Calculated properties

DFT-LDA predicts that a neutral C vacancy (2-fold site) in H8CdC4N6S4 (P-1) (46-atom cell) has a calculated gap between filled and empty levels of 0.685 eV. PET-MAD-S 1.6 (machine-learned potential) gives monoclinic MoTaNbAlC3 (Pm) a formation energy of -0.28 eV per atom.